A (110) slab of MgFe4Rh5 (#123) (6.3 Å film) was studied in r²SCAN, where its density of states within about 0.2 eV of the Fermi level equals 0.545 states/eV per atom, its spin polarisation near the Fermi level equals -55.59 % and its largest spin moment on one atom equals 3.486 μB.
A film, in (0001) orientation, of dihafnium selenide (about 12 Å thick) was studied in r2SCAN+SOC, where its density of states within about 0.2 eV of the Fermi level equals 1.233 states/eV per atom.
Within r2SCAN+rVV10, GaSnTe (#166) is found to have a density of states within about 0.2 eV of the Fermi level of 0.070 states/eV per atom.
Within GAM, a (001) slab of SrYO (#12) (7.8 Å film) is found to have a density of states within about 0.2 eV of the Fermi level of 0.837 states/eV per atom.
The (110) surface of ZrPtCuAl (F-43m) (6.7 Å film) was studied in GGA-PBEsol, where its density of states within about 0.2 eV of the Fermi level equals 0.690 states/eV per atom.
Within HSE, a (010) slab of Ru2AgCu3 (#38) (5.0 Å film) is found to have a density of states within about 0.2 eV of the Fermi level of 0.505 states/eV per atom.
TiTa2NbC4 (#99) was studied in HSEsol, where its density of states within about 0.2 eV of the Fermi level equals 0.286 states/eV per atom.
A (10-10) slab of CaMg3 (#194) (11.7 Å film) was studied in HSE (remark: doubtful), where its density of states within about 0.2 eV of the Fermi level equals 0.511 states/eV per atom.
A (110) slab of Sr2AgGa (#123) (10.8 Å film) was studied in GGA-PBEsol (remark: doubtful), where its density of states within about 0.2 eV of the Fermi level equals 0.635 states/eV per atom.
The (110) surface of Sc4RhPd3 (P4/mmm) (4.5 Å film) was studied in GGA-PBEsol, where its density of states within about 0.2 eV of the Fermi level equals 0.740 states/eV per atom.
Within r²SCAN, alpha-molybdenum diboride (#191) is found to have a density of states within about 0.2 eV of the Fermi level of 0.478 states/eV per atom and a mean Fermi velocity of 6.657 10⁵ m/s.
Within r2SCAN+D3(BJ), a nanosheet of ZrSnSe4 (#31) (1 layer) is found to have a density of states within about 0.2 eV of the Fermi level of 0.147 states/eV per atom.
The (11-20) surface of Ca5Mg (P-6m2) (7.6 Å film) was studied in GGA-PBEsol (remark: doubtful), where its density of states within about 0.2 eV of the Fermi level equals 1.199 states/eV per atom.
Within GGA-PBEsol, a (100) slab of Sc2Cu2Zn3 (#12) (8.3 Å film) is found to have a density of states within about 0.2 eV of the Fermi level of 0.776 states/eV per atom.
MnFe3Co (Imm2) was studied in mBEEF, where its density of states within about 0.2 eV of the Fermi level equals 1.090 states/eV per atom, its spin polarisation near the Fermi level equals -28.02 % and its largest spin moment on one atom equals 2.852 μB.
A (100) slab of BaMgAuGa2 (#44) (4.5 Å film) was studied in r2SCAN+SOC, where its density of states within about 0.2 eV of the Fermi level equals 0.445 states/eV per atom.
Within GGA-PBEsol, a (100) film of Cr5Mn (about 13 Å thick ({100} on the underlying cubic axes), with Fe for the outermost Cr) (remark: doubtful) is found to have a density of states within about 0.2 eV of the Fermi level of 1.168 states/eV per atom, a spin polarisation near the Fermi level of -14.06 % and a largest spin moment on one atom of 2.280 μB.
Within r²SCAN, the (110) surface of Co3Si (Cmcm) (14.2 Å film) is found to have a density of states within about 0.2 eV of the Fermi level of 0.538 states/eV per atom, a spin polarisation near the Fermi level of -31.50 % and a largest spin moment on one atom of 1.920 μB.
Within vdW-DF2, a film, in (110) orientation, of AuAg8 (about 12 Å thick ({100} on the underlying cubic axes), with Cu for the outermost Ag) is found to have a density of states within about 0.2 eV of the Fermi level of 0.297 states/eV per atom.
A (110) slab of MgRh5Zn4 (#123) (6.4 Å film) was studied in GGA-PBEsol, where its density of states within about 0.2 eV of the Fermi level equals 1.040 states/eV per atom.
A (11-20) slab of TiTa2NbMo4 (#166) (6.8 Å film) was studied in GGA-PBEsol, where its density of states within about 0.2 eV of the Fermi level equals 1.059 states/eV per atom.
The (101) surface of La3Cr2N6 (I4/mmm) (11.2 Å film) was studied in r²SCAN, where its density of states within about 0.2 eV of the Fermi level equals 0.330 states/eV per atom and its spin polarisation near the Fermi level equals 86.27 %.
Within AM05, a (101) slab of Nb2Pd (#140) (6.0 Å film) is found to have a density of states within about 0.2 eV of the Fermi level of 1.085 states/eV per atom.
The (110) surface of ScZrRu2 (Fm-3m) (9.0 Å film) was studied in WC, where its density of states within about 0.2 eV of the Fermi level equals 0.929 states/eV per atom.